* wurtzite InBi, (11-20) face, slab thickness = 7.1 Å: WC electron affinity 3.9 eV